compound  case  method  remark  result  measured
junction between GaSb0.625As0.375 and GaSb0.375As0.625 on InP(001)  -  HSE06 with spin–orbit coupling  -  electron barrier from the first layer into the second -0.162 eV; hole barrier from the first layer into the second 0.151 eV; calculated first layer's gap 0.648 eV; calculated second layer's gap 0.637 eV  -
amorphous GaNdO3/4H-SiC  -  r2SCAN with hybrid band edges  a learned potential made the glass; 4f levels left out  hole barrier 1.971 eV  -
film of crystalline Nb3HfN4 on amorphous Al2O3, with 2 O/nm² at the interface  -  r²SCAN  a learned potential made the glass; this method failed its lab check  effective work function 4.418 eV  -
O_i at the Al(001)/Ge(001) interface  areal density 1.55 × 10¹⁴ cm⁻²  r²SCAN  an idealized interface; this method failed its lab check  electron barrier 0.19 eV; hole barrier 0.16 eV  -
C2/m NbAs2(20-1)/Pnma InSbS3(001)  -  r2SCAN+rVV10  -  shortest distance across 2.54 Å; interface dipole 0.24 eV  -
P63/mmc Ti(10-10)/R-3c ScBO3(10-14)  -  r2SCAN+rVV10  -  shortest distance across 1.92 Å; interface dipole 0.44 eV  -
Au(111) in contact with Si2N2O(010)  -  r2SCAN+rVV10  this method failed its lab check  work of separation 1.18 J/m²; work of adhesion (at most twice the metal's surface energy) 1.18 J/m²; contact angle 92 degrees  -
Sb(0001) in contact with KCl(110)  -  r2SCAN+rVV10  this method failed a lab check: a work of adhesion's change between two substrates  work of separation 0.19 J/m²; work of adhesion (at most twice the metal's surface energy) 0.19 J/m²; contact angle 112 degrees  -
Fd-3m YNi2(100)/P-6m2 MoP(10-10)  -  r2SCAN+rVV10  -  work of separation 3.72 J/m²; shortest distance across 2.15 Å; contact potential -1.45 eV  -
Ir(001) in contact with Hf-terminated SrHfO3(010)  -  r2SCAN+rVV10  -  spacing 2.06 Å  -
interface between HfZn2 and InAs(001)  -  r²SCAN  -  interface energy 0.29 J/m²  -
P63/mmc MoSe2(0001) on Pmc21 AlInN2(100) [wurtzite (11-20)]  -  r2SCAN+rVV10 with HSE06 band edges  -  valence offset (film less substrate) 0.23 eV; conduction offset (film less substrate) -0.89 eV  -
HfNI/SnSe heterobilayer  -  r2SCAN+rVV10 with HSE06 band edges  this method failed a lab check: barrier for holes  hole barrier from the lower sheet into the upper 0.588 eV  -
Fm-3m TiN(100)/C2/m As2Te3(001)  -  r2SCAN+rVV10  -  shortest distance across 2.64 Å; interface dipole -1.80 eV  -
amorphous Zr0.8Sc0.2O1.16N0.5 on GaN  -  r2SCAN with hybrid band edges  a learned potential made the glass; this method failed a lab check: barrier for electrons  electron barrier 0.653 eV  -
F-43m GaAs(100) on P-4m2 InGaP2(001) [zincblende (100)], fit 4  -  r2SCAN+rVV10  not checked against measurements  valence offset (film less substrate) 0.30 eV; conduction offset (film less substrate) -0.15 eV  the interface of GaAs with Ga0.5In0.5P: valence band offset 0.3 eV (GaAs's edge is the higher, lattice-matched); the interface of GaAs with In0.5Ga0.5P: conduction band offset 0.12 eV (In0.5Ga0.5P's edge is the higher)
junction between β-In0.5Al1.5O3 and β-Ga1.75Al0.25O3 on β-Ga2O3(001)  -  a dielectric-dependent hybrid with spin–orbit coupling  -  electron barrier from the first layer into the second -0.585 eV; calculated first layer's gap 6.107 eV; calculated second layer's gap 5.231 eV  -
H as an interstitial at the interface of Si0.5Ge0.5 on Ge(001)  1.55×10¹⁴ per cm²  r²SCAN  the alloy is an ordered stand-in  energy relative to the main interface site (as an interstitial, in the interior of Ge) 0.14 eV; energy relative to the main interface site (as an interstitial, in the interface) 0.00 eV; energy relative to the main interface site (as an interstitial, in the interior of Si0.5Ge0.5) -0.04 eV  -
HfNI/W0.5Mo0.5Se2 heterobilayer  -  r2SCAN+rVV10 with HSE06 band edges  -  electron barrier from the lower sheet into the upper -0.199 eV  -
interface between Ni3Sn4 and InGaAs2(110)  -  r2SCAN with HSE06 band edges  this method failed its lab check  electron barrier 0.05 eV; hole barrier 0.47 eV  -
crystalline HfMoC2 on amorphous HfO2 with 4.5 O/nm² between them  -  r²SCAN  a learned potential made the glass  work function of the parted electrode 5.099 eV  -
interface between Zr3Au and Si(111)  -  r2SCAN with HSE06 band edges  this method failed its lab check  electron barrier 0.41 eV; hole barrier 0.71 eV  -
Cu(111) in contact with BiOCl(001)  -  r2SCAN+rVV10  -  spacing 2.70 Å  -
junction between Ga0.9375In0.0625As and Hg0.4375Zn0.5625S0.875Se0.0625Te0.0625 on Ge(110)  -  HSE06 with spin–orbit coupling  this method failed a lab check: barrier for electrons  electron barrier from the first layer into the second -0.653 eV  -
Sr0.5Pb0.5TiO3/La0.5Y0.5Al0.75Sc0.25O3 on SrTiO3(001)  -  a dielectric-dependent hybrid with spin–orbit coupling  -  hole barrier from the first layer into the second 1.276 eV; calculated first layer's gap 2.535 eV; calculated second layer's gap 6.891 eV  -
interface between ZrRu and AlN(10-10)  -  r²SCAN  -  interface energy 2.34 J/m²  -
junction between Al0.875Ga0.125As0.75P0.25 and GaAs on GaAs(001)  -  HSE06 with spin–orbit coupling  -  electron barrier from the first layer into the second -0.035 eV; hole barrier from the first layer into the second -0.592 eV; calculated first layer's gap 1.932 eV; calculated second layer's gap 1.304 eV  -
C2/c Ta6S(001)/P63/mmc Pt2B(0001)  -  r2SCAN+rVV10  -  work of separation 5.59 J/m²; shortest distance across 2.66 Å; contact potential -1.74 eV  -
P42/mnm TaO2(100)/P63/mmc Co(0001)  -  r2SCAN+rVV10  -  work of separation 1.95 J/m²; shortest distance across 2.00 Å; contact potential -0.48 eV  -
interface between LaPt5 and Si(001)  -  r2SCAN with HSE06 band edges  this method failed its lab check  electron barrier 0.65 eV; hole barrier 0.47 eV  -
Pm-3m PbTiO3(110)/P31c Si3N4(10-10)  -  r2SCAN+rVV10  -  work of separation 3.30 J/m²; shortest distance across 1.64 Å; interface dipole -2.20 eV  -
Im-3m Fe(110)/P4/nmm ZrSiS(001)  -  r2SCAN+rVV10  -  work of separation 2.10 J/m²; shortest distance across 2.21 Å; contact potential 0.31 eV  -